First-principles data

According to RPBE//r2SCAN+rVV10, the ligand transfer O* + SOCl2 → O-SOCl* + Cl*, which hands Cl to a top W atom (originally bonded to 5 O) on bare m-WO3(001) surface (1.08 nm² surface cell) (remark: not checked against measurements) has a reactant adsorption energy before reaction (negative means binding) of 0.29 eV and an energy change of reaction from isolated reactants to product, best site found of 1.00 eV.